DFT results

We ran PBEsol on tetragonal AgBr2Cu (space group P-4m2) (remark: doubtful: it includes the strain energy of another functional's geometry) and found that its enthalpy of mixing ΔH_mix from the F-43m end members AgBr and CuBr is 5.496 meV/atom.